[harmonic transition-state theory on r2SCAN+rVV10//rev-vdW-DF2] dissociation of adsorbed CH2C into adsorbed CHC and H on W(110) (remark: the same calculation in rev-vdW-DF2 missed its lab check on barriers): log10 k_fwd (s⁻¹) at 200 °C = 12.0, log10 k_fwd (s⁻¹) at 300 °C = 12.1, log10 k_fwd (s⁻¹) at 400 °C = 12.2, log10 of the reverse reaction rate per site in s⁻¹ at unit coverages and 300 °C = 0.1
[harmonic transition-state theory on rev-vdW-DF2] the reaction cyclo[CCCHCHCHCH]* → CCHCHCHCHC* on Ru/Si-terminated CsCl-type RuSi(110) (remark: this method missed its lab check on barriers): log10 k_fwd (s⁻¹) at 200 °C = 1.2, log10 k_fwd (s⁻¹) at 300 °C = 3.2, log10 k_fwd (s⁻¹) at 400 °C = 4.6, log10(k_rev/s⁻¹) at 300 °C = 8.2